First-principles data

| Formula | Space group | System | Method | Remark | Formation energy [eV] |
|---|---|---|---|---|---|
| Ga2InP3 | P63mc | neutral gallium-site vacancy (site 1 of 2), 36 atoms per supercell, pure elements as reference | r2SCAN | - | 4.71 |
| RuOsAs4 | P2/m | neutral arsenic-site vacancy (next to 1 As, 1 Os and 2 Ru), 24 atoms per supercell, pure elements as reference | PBE | - | 3.38 |
| WNb3Si8 | Immm | neutral silicon-site vacancy (site 1 of 3), 36 atoms per supercell, pure elements as reference | r2SCAN | - | 2.95 |
| Al6NbTi | C2/m | neutral antisite niobium on the aluminum sublattice (next to 8 Al, 3 Nb and 1 Ti), 24 atoms per supercell, pure elements as reference | MACE-MPA-0 (machine-learned potential) | - | 1.41 |
| SnNbBa2O6 | P4/mmm | neutral oxygen-site vacancy (next to 2 Sn), 30 atoms per supercell, pure elements as reference | optB88-vdW | - | 3.09 |
| willemite-II silicon nitride | - | neutral silicon-site vacancy, silicon-rich, 28 atoms/cell | PET-OMat-S (machine-learned potential) | - | 10.10 |
| T2-Al2MgC2 | - | neutral antisite magnesium on the aluminum sublattice, 30 atoms per supercell, pure elements as reference | PBEsol+D3 | doubtful: it includes the strain energy of another functional's geometry | 2.01 |
| WZrBi2O8 | C2 | neutral antisite tungsten on the bismuth sublattice (site 2 of 2), 24 atoms per supercell, pure elements as reference | RPBE | doubtful: it includes the strain energy of another functional's geometry | 1.54 |
| Sn2GeSi5 | R3m | neutral silicon-site vacancy (next to 4 Sn), 32 atoms per supercell, pure elements as reference | PET-OMAD-S (machine-learned potential) | - | 0.92 |
| In2AlN3 | Cmc21 | neutral N vacancy (next to 2 Al and 2 In), 24-atom cell, from the pure elements | PBE | - | 2.76 |
| Al2GaBAs4 | Pm | neutral arsenic-site vacancy (site 4 of 4), 32 atoms per supercell, pure elements as reference | PBE+D3 | doubtful: it includes the strain energy of another functional's geometry | 3.26 |
| VMoS4 | P-6m2 | neutral antisite vanadium on the molybdenum sublattice, 24 atoms per supercell, pure elements as reference | rev-vdW-DF2 | - | 0.13 |